HSEsol+SOC gives Ba2Sr2CaO5 in Cm, #8 (remark: doubtful) a conduction-band effective mass of 0.51 m_0.

mBJ predicts that Zn4SbPN6 in Cm, #8 has a conduction-band effective mass of 0.29 m_0.

HISS predicts that Sc2Ga2AlAs5 in I-4m2, #119 has a conduction-band effective mass of 0.22 m_0.

TM predicts that Mg2PH in R-3m has a conduction-band effective mass of 0.42 m_0.

PBEsol gives AgCdScSe3 in Cm, #8 a conduction-band effective mass of 0.25 m_0.

r2SCAN gives Ca2CdZnTe2Se2 in Pmm2, #25 a conduction-band effective mass of 0.22 m_0.

PBEsol predicts that LuScO2S in P4mm, #99 has a conduction-band effective mass of 0.77 m_0.

PBEsol predicts that BaB2HfO6 in R-3, #148 has a conduction-band effective mass of 1.11 m_0.